Crystal	Case	Functional	Remark	Core-level Ga 2p binding-energy shift (relative to its element's mean in the defect-free film) [eV]
amorphous InGaZnO₄ (a-InGaZnO₄)	Ga atom (with a share of the trapped electrons; neighbours O at 1.87, 1.88 and 1.98 Å; nearest metal Ga at 2.53 Å; 1.46 Å from the defect) at an O vacancy (charge 0; the missing O was bonded to 2 Ga and 1 Zn; nearest metals Ga at 1.4 Å, Ga at 1.5 Å, Zn at 2.8 Å, In at 2.9 Å and In at 3.4 Å)	LAK ΔSCF on r²SCAN geometries	not checked against measurements; a learned potential made the glass; includes a lasting rearrangement of the glass	-0.49